DFT results

Q: What does DFT (r2SCAN) give for the (Ge_Al + La_Al) complex in alpha-Al2O3 in R-3c (charge -1) (remark: such values missed their lab check, which had only other elements)?
A: The initial-state chemical shift of the aluminum 2p binding energy for one atom 2.4 Å from the centre of the defect, referenced to the perfect lattice is -0.47 eV, the initial-state chemical shift of the aluminum 2p binding energy for one atom 4.1 Å from the centre of the defect, referenced to the perfect lattice is -0.52 eV and the initial-state chemical shift of the aluminum 2p binding energy for one atom 4.3 Å from the centre of the defect, referenced to the perfect lattice is -0.52 eV.